Computed values

AuCl (I41/amd) by HSE => computed energy band gap 2.14 eV